DFT results

PBE+D3(BJ) gives a free-standing 2D crystal of alpha-OSn (1 layer) a cleaving energy of 0.55 J/m2.